- clean, distorted cubic TaN(100) surface, Si atom (in C3H9Si; bonded to 3 C, and to Ta of the surface) of reacted SiMe3(NHSiMe3) (split into C3H10NSi (on Ta) and C3H9Si (on Ta)), coverage 0.65 per nm²: RPBE ΔSCF on r²SCAN+rVV10 geometries (remark: its lab check passed, but had no case like this; the thin slab distorts; the surface is metastable, as it has a lower form; the slab is probably too thin, so it may be 0.4 eV off; other products may be lower) Fermi-referenced Si 2p3/2 XPS binding energy calibrated to a single measured peak 99.68 eV
- Si (Fd-3m), Si-site Bi at the (111) ISF, charge +1: r²SCAN (VASP) (remark: not checked against measurements) segregation energy at the site closest to the fault plane (negative = bound) -0.069 eV
- breaking of the Si-Ge bond in a cluster model of SiGe, SiH2(OH)-Ge(GeH3)3, on reaction with HF in the aqueous phase, 3 further explicit waters, etchant at 1 mol/L, associative path: ωB97M-V/C-PCM//B3LYP-D4 (remark: this method missed its lab check; in ωB97M-V/SMD it lies below a neighboring minimum, so is no barrier from that side) ΔG_TS2 relative to the free reactants (Si-Ge breaking, T = 25 °C) 59.4 kJ/mol
- 12.5 cat% La-doped t-ZrO2 (P42/nmc) with charge-compensating vacancies on 3.12% of the oxygen sites and dopants filling, one after another, neighboring cation layers normal to the polar-phase b axis, stress-free, Zr28La4O62 cell: GGA-PBEsol (remark: not checked against measurements; the tetragonal cell is distorted, and is tetragonal only on average) smallest pseudocubic lattice constant 5.147 Å, second-longest pseudocubic lattice parameter 5.166 Å, max(apc, bpc, cpc) 5.188 Å
- SiH2F_ads → SiH2_ads + F_ads on silicon-terminated NbSi2(10-12): RPBE//rev-vdW-DF2 (remark: the surface itself rearranges) ETS − EIS, with the adsorbed reactant as initial state 0.41 eV
- N-Si2Ga dangling bond near the polar Al0.25Ga0.75N/Si3N4 interfaces, 1.1 Å into the amorphous Si3N4 from interface 1, the metal face, (0001), of Al0.25Ga0.75N against Si3N4, total charge 0, reaction: N-H + H′2 → N-H′ + HH′: RPBE (remark: one path at one site in one model; an end point may not be fully relaxed; the path dips below its start; not checked against measurements) energy of the reaction's starting structure, taking the isolated uncharged passivated site plus H2 in vacuum as zero 2.31 eV
- InGaZnO4 in a low-density amorphous state at 5.24 g/cm³, In atom (bonded to 5 O; 2.73 Å from the defect) at interstitial H (charge +1; as a hydroxyl; nearest metals In at 2.6 Å, In at 2.7 Å, In at 2.7 Å, Zn at 2.7 Å and Zn at 3.6 Å): HSE06 on r²SCAN geometries (remark: such values missed their lab check, which had only other elements; a learned potential made the glass) C_Q(¹¹⁵In) 212 MHz
- gas-phase DI process e⁻ + Ga(O2CH)3 → 2e⁻ + Ga(O2CH)2⁺ + O2CH: PBE0-D3(BJ)//ωB97X-D3(BJ) (remark: not checked against measurements) thermodynamic threshold (T = 0 K) 11.50 eV
- wurtzite CoO(0001) with 5.7 bridging OH per nm² (a model of native cobalt oxide), reaction [C4H9S]* + MoCl5 → Cl* + [C4H9S]MoCl4 at a full inhibitor layer of butanethiol (bound by BuSH + OH* → C4H9S* + H2O; 5.7 per nm²), 1.40 nm² cell, gas at 10 Pa: transition-state theory on HSE06-D3(BJ)//r²SCAN+rVV10 (remark: not checked against measurements; a higher saddle may lie on the way; from a constrained structure, not a true saddle; its electronic state is in doubt; with estimated vibrations) Arrhenius activation energy for reaction from the adsorbed state (400 °C) 1.74 eV, log k (base 10, k in s⁻¹) for the surface reaction from the adsorbed state at 400 °C -0.7, log10 of the reaction probability at 400 °C -15.9
- gas-phase unimolecular decomposition of the HfOF cation to HfF + O⁺: ωB97M-V//ωB97X-D3(BJ) (remark: not checked against measurements) ΔE of dissociation at 0 K 13.08 eV
- the gas-phase dissociative ionization e⁻ + ReOBr → ReO + Br⁺ + 2 e⁻: PBE0-D3(BJ)//ωB97X-D3(BJ) (remark: not checked against measurements; a ground state's spin is unsure; lacks the spin-orbit correction) thermodynamic threshold (T = 0 K) 16.00 eV
- GaAs (space group F-43m) doped with 8.1×10²⁰ cm⁻³ Zn occupying 3.7% of the Ga sublattice, periodic array of neutral dopants, at the undoped r2SCAN lattice, no spin-orbit coupling: LAK on r²SCAN geometries (remark: not checked against measurements) penetration of the Fermi level into the valence band 0.243 eV, εc − εF 1.609 eV
- Pca2₁ HfO2 with 12.5% Al on cation sites and compensating vacancies on 3.12% of O sites, dopants filling adjacent cation planes perpendicular to the b axis in turn, stress-free, Hf28Al4O62 cell: r²SCAN+rVV10 (remark: not checked against measurements) direction-averaged optical permittivity 4.52
- formation of [Zn(C2H7NO)(OH)(H2O)]⁺(aq) from [Zn(C2H7NO)(H2O)4]²⁺(aq) with release of H⁺ and 2 H2O into solution, ligand, in any protonation state: ethanolamine: DLPNO-CCSD(T)/CBS//B3LYP-D4 plus ωB97M-V/SMD solvation with no outer waters and a literature proton hydration energy (remark: the same calculation in ωB97M-V/SMD missed its lab check; the method's mean absolute error on like measurements is 4.4 log units) acidity constant pK_a at 25 °C 6.4
- amorphous mixed oxide of indium, gallium and zinc in the atomic proportions 1:3:2, Ga atom (bonded to 4 O; 2.67 Å from the defect) at an O vacancy holding two H (charge 0; as two H on metals; the missing O was bonded to 2 Ga and 1 Zn; nearest metals Ga at 1.9 Å, Ga at 2.0 Å, Zn at 2.2 Å, Ga at 3.1 Å and Ga at 3.2 Å): HSE06 on r²SCAN geometries (remark: such values missed their lab check; a learned potential made the glass) NQCC C_Q for Ga-71 18.1 MHz
- isolated Pb atom on free-standing Stone-Wales-defected graphene, at the transition state for passing through: r²SCAN+rVV10 distance of the atom from the monolayer mid-plane 0.18 Å, atoms-in-molecules (AIM) charge on Pb 1.21 e, Hirshfeld magnetic moment of Pb 0.00 μB, total magnetic moment 0 μB, r_min(Pb–C) 1.98 Å, deformation energy of the sheet 9.41 eV